Simulation summary

formula & theory & remark & result \\
\hline
Se-substitutional Si in freestanding ML 2H-WSe$_2$ & rev-vdW-DF2 & not checked against measurements & formation energy when neutral (from diamond-structure Si and solid Se) 2.91 eV \\
Hf adsorbed on free-standing single-layer 2H-MoS$_2$ & hybrid DFT (HSE06) & the same atoms are lower as another defect; not checked against measurements & formation energy when neutral (from hcp Hf) 3.73 eV \\
substitutional Fe on the W site with an adjacent H adatom in freestanding single-layer 2H-WS$_2$ & hybrid DFT (HSE06) & a hybrid suits the metal reservoir poorly; not checked against measurements & formation energy when neutral (from bcc Fe, H2 gas and bcc W) 3.71 eV \\
Mo-substitutional Pd in freestanding ML 2H-MoSe$_2$ & r²SCAN+rVV10 & not checked against measurements & formation energy when neutral (from fcc Pd and bcc Mo) 3.99 eV \\